r²SCAN+SOC run on Hf3Ge (#1), neutral interstitial Hf (Hf_i), Ge-rich limit, 32-atom supercell (remark: doubtful: it includes the strain energy of another functional's geometry) finished: formation energy = 4.84 eV
HISS run on (1 0 0)-oriented PtFe8 surface (#139), d_slab = 4.3 Å finished: magnetic moment = 2.77 μB/atom
evGW0@PBEsol run on Zn4Cd2STe5 (#1) finished: calculated widest gap near the Fermi level = 1.695 eV, calculated gap between filled and empty levels = 1.695 eV
DFT-r2SCAN run on Mg2GeSiN4 (#31), Fe at the Si position (FeSi), on 1 of 4 sublattice sites finished: substitution energy = 4.52 eV
r²SCAN+rVV10 run on Zr2PdNiCu2Ga2 (P-4m2), neutral Cu vacancy (8-fold site), 32-atom cell finished: density of states within about 0.4 eV of the Fermi level = 0.430 states/eV per atom
DFT-r2SCAN run on AgScSrTe3 (#63) finished: electron effective mass = 0.68 m_e
DFT (LDA) run on Ni3GeSi2 (P21/m) finished: density of states within about 0.4 eV of the Fermi level = 0.320 states/eV per atom
DFT-r2SCAN run on Fe2Co2Al (R-3m), (0001) surface, 4.1 Å film finished: magnetic moment = 1.72 μB/atom
DFT (LDA) run on (1 1 0)-oriented Zr2HfC3 surface (#139), d_slab = 9.3 Å finished: density of states within about 0.2 eV of the Fermi level = 0.176 states/eV per atom
DFT-r2SCAN run on (1 1 0)-oriented MoW2 surface (#139), d_slab = 11.1 Å finished: surface energy = 3.39 J/m2
DFT-HSE06 run on (11-20)-oriented AlCuF6 surface (#148), d_slab = 4.8 Å finished: calculated band gap = 2.45 eV
DSH run on In2Al4P5Sb (P3m1), neutral Cu interstitial, 36-atom cell (remark: doubtful) finished: net spin moment of the cell = 0.500 μB, largest spin moment on one atom = 0.042 μB
DFT-PBEsol run on (0 1 0)-oriented Cu2Cs2SSe surface (#38), d_slab = 10.7 Å finished: surface energy = 0.26 J/m2
DFT-r2SCAN run on LiMgInO3 (Imm2), N substituting for O (site 3 of 3), 1 in 15 finished: net spin moment of the cell = 0.999 μB, largest spin moment on one atom = 0.563 μB
B3LYP run on RuSr2NaO6 (#14) finished: calculated gap between filled and empty levels = 1.421 eV, largest spin moment on one atom = 0.557 μB
DFT-r2SCAN run on Ta2Nb4MoW5 (Cm) finished: density = 14.43 g/cm³, mean distance to the nearest neighbour = 2.780 Å, lattice constant a = 5.579 Å, lattice constant b = 9.101 Å, lattice constant c = 8.388 Å, β of the conventional cell = 109.1 °